Mn3InC (Pm-3m)
functional: r²SCAN
ΔHf: -0.11 eV per atom

Cs2CdBr6 (P21/c)
functional: r²SCAN+rVV10
ΔHf: -1.28 eV per atom

Sr2SnF6 (P-1)
functional: r²SCAN+rVV10
ΔHf: -3.67 eV per atom

CaNd2N2Se (P63/mmc)
functional: r²SCAN
ΔHf: -1.68 eV per atom

CsBi2F7 (Pmmn), no spin
functional: r²SCAN
ΔHf: -2.70 eV per atom

PdRhTe2 (P-3m1)
functional: r²SCAN
ΔHf: -0.36 eV per atom

RbAcTiO4 (P4/nmm)
functional: r²SCAN
ΔHf: -3.21 eV per atom

YCuPb (F-43m)
functional: r²SCAN
ΔHf: -0.53 eV per atom

K3MoO4(OH) (Cc)
functional: r²SCAN
ΔHf: -2.02 eV per atom

BeAl2S4 (I-4)
functional: r²SCAN
ΔHf: -1.24 eV per atom

Rh3Te4 (C2/m)
functional: r²SCAN
ΔHf: -0.43 eV per atom

6R-lead iodide
functional: rev-vdW-DF2
ΔHf: -0.63 eV per atom
lab value: PbI2 (P-3m1): formation enthalpy = -175.48 kJ/mol (298 K)

Ni3GaSb (P-6m2)
functional: r²SCAN
ΔHf: -0.31 eV per atom

YZrTi2Si2 (P4/nmm)
functional: r²SCAN
ΔHf: -0.77 eV per atom

CaAlGeH (R-3m)
functional: r²SCAN+rVV10
ΔHf: -0.52 eV per atom

NaLaSiSe4 (P212121)
functional: r²SCAN+rVV10
ΔHf: -1.38 eV per atom

Mg2PtCd (Fm-3m)
functional: r²SCAN
ΔHf: -0.53 eV per atom

KCuZnS2 (I-4m2)
functional: r²SCAN
ΔHf: -0.91 eV per atom

Th3SbO5 (P4/nmm)
functional: r²SCAN+rVV10
ΔHf: -3.65 eV per atom

YGaSe2 (R-3m)
functional: r²SCAN+rVV10
ΔHf: -1.41 eV per atom

BaGdPt2 (Pmn21)
functional: r²SCAN
ΔHf: -1.04 eV per atom

CaBiO2Cl (Cmcm)
functional: r²SCAN+rVV10
ΔHf: -2.27 eV per atom

Cr2RuC2 (Cmcm)
functional: r²SCAN
ΔHf: 0.17 eV per atom

Ga2Se2S (Cc)
functional: r²SCAN+rVV10
ΔHf: -0.73 eV per atom

YAgSn2 (P4/mmm)
functional: r²SCAN
ΔHf: -0.43 eV per atom

Hf2N2S (Immm)
functional: r²SCAN+rVV10
ΔHf: -1.99 eV per atom

ThCr2Ge2C (P4/mmm)
functional: GGA-PBE
ΔHf: -0.38 eV per atom

CoNiSi (Pnma)
functional: r²SCAN
ΔHf: -0.42 eV per atom

Al3SiCN3 (P3m1)
functional: r²SCAN
ΔHf: -1.28 eV per atom

CdGa2Se2S2 (Fmm2)
functional: HSE06+D3
ΔHf: -0.75 eV per atom

YRhGe (Pnma)
functional: r²SCAN
ΔHf: -1.05 eV per atom

YHSe (R-3m), no spin
functional: r²SCAN+rVV10
ΔHf: -1.32 eV per atom